DFT results

crystal, case, method, result
"gas-phase transition structure for abstraction by F from RhH(CO)4, forming Rh(CO)4 and HF", reaction path with spin multiplicity 2, ωB97X-D3(BJ), breaking rhodium–hydrogen bond distance 1.58 Å; MBO(Rh–H) for the breaking bond 0.68; F···H separation in the nascent bond 1.60 Å; Mayer bond order of the forming F-H bond 0.14
gas-phase ligand-exchange reaction RhHCl2 + AlH3 → RhH2Cl + AlH2Cl, -, ωB97X-D3(BJ), "Rh-H distance (new bond, first product) 1.50 Å; Mayer's bond order for the new rhodium-hydrogen bond in the first-listed product 0.96; q_Hirshfeld(Rh) in product 1 0.34 e; length of the newly formed Al–Cl bond in the second product 2.10 Å; Mayer bond order (MBO) of the newly formed Al–Cl bond in the second product 1.18; Hirshfeld charge of the aluminum atom in the second product 0.52 e"